Computed values

Calculations on the V_Ir^× defect in tetragonal Sm5Ir3 (space group P4/ncc) with r²SCAN (remark: 4f moments left out) yield a change of the net moment by a vacancy of 0.00 μB.

With the single-layer tool (HSE06, on r2SCAN+rVV10's structure), we obtain for BiSb3Te6 (space group R-3m) a band gap of a free layer in HSE06 of 1.17 eV.